compound; space group; system; theory; remark; result
Zr5Ru6Al; C2/m; -; r2SCAN+SOC; -; mean density of states in a window of roughly ±0.4 eV centred on EF 0.262 states/eV per atom
bcc Au; -; substitutional nickel impurity, doped with 6.25% nickel; LDA; -; mean density of states in a window of roughly ±0.4 eV centred on EF 0.422 states/eV per atom
Ti3Ge; Cmcm; -; HSE12s; -; mean density of states in a window of roughly ±0.4 eV centred on EF 0.570 states/eV per atom
TiSi2; C2/c; substitutional manganese impurity at the titanium site, 1 in every 10 substituted; PBEsol; -; "mean density of states in a window of roughly ±0.4 eV centred on EF 0.336 states/eV per atom; spin polarization near EF 1.96 %; cell spin magnetic moment 2.344 μ_B; largest local magnetic moment (spin contribution) 1.976 μ_B"
Sr2MgIn3Al4; P-4m2; substitutional tin impurity at the aluminum site (site 1 of 3), 1 in every 16 substituted; HSE06; -; mean density of states in a window of roughly ±0.4 eV centred on EF 0.227 states/eV per atom
Pd2Au5Zn; Pbam; Li substituting for Au (site 2 of 3), 10% Li; HISS; -; mean density of states in a window of roughly ±0.4 eV centred on EF 0.194 states/eV per atom
SrMg6Zn4; P-6m2; -; TM; -; mean density of states in a window of roughly ±0.4 eV centred on EF 0.381 states/eV per atom
ordered ZrIn0.5Al0.5; I4/mmm; substitutional iron impurity at the aluminum site, 1 in every 8 substituted; PBEsol; -; "mean density of states in a window of roughly ±0.4 eV centred on EF 0.745 states/eV per atom; spin polarization near EF -1.01 %; largest local magnetic moment (spin contribution) 2.127 μ_B"
WNi12Zn3; P4/mmm; -; v2-sregTM; -; "mean density of states in a window of roughly ±0.4 eV centred on EF 0.796 states/eV per atom; spin polarization near EF -33.37 %; largest local magnetic moment (spin contribution) 0.433 μ_B"
Ti3Cu6Al; Amm2; Co substituting for Cu (site 6 of 6), 8.33% Co; LDA; -; "mean density of states in a window of roughly ±0.4 eV centred on EF 0.678 states/eV per atom; cell spin magnetic moment 0.001 μ_B; largest local magnetic moment (spin contribution) 0.001 μ_B"
TiVWSi6; P2; -; r2SCAN; -; mean density of states in a window of roughly ±0.4 eV centred on EF 0.347 states/eV per atom
HfIrRh2; P4/mmm; substitutional silver impurity at the rhodium site, 1 in every 16 substituted; r2SCAN+rVV10; -; mean density of states in a window of roughly ±0.4 eV centred on EF 0.763 states/eV per atom
Sc3Cu2Al7; C2/m; neutral Al vacancy (6-fold site), 36-atom cell; r2SCAN-L; -; mean density of states in a window of roughly ±0.4 eV centred on EF 0.475 states/eV per atom
Y8AuGe5; I-4; neutral Y vacancy (next to 3 Ge), 28-atom cell; r2SCAN+SOC; -; mean density of states in a window of roughly ±0.4 eV centred on EF 0.469 states/eV per atom
Ta15Ru; Pm-3m; neutral tantalum vacancy defect (site 3 of 4), supercell size: 32 atoms; HSE06; -; mean density of states in a window of roughly ±0.4 eV centred on EF 0.912 states/eV per atom
HgPbTe2; P4/mmm; -; SCAN+rVV10; doubtful; mean density of states in a window of roughly ±0.4 eV centred on EF 0.448 states/eV per atom